Computed values

Formula & Space group & Theory & Remark & Result \\
\hline
Ca2H3NO6 & P-62m & r2SCAN+D3(BJ)-ATM & without LO-TO splitting & highest optical phonon frequency at Γ 3837 1/cm \\
GaAl2P3 & P3m1 & DFT (LDA) & - & mean atomic volume 19.9 Å³ per atom \\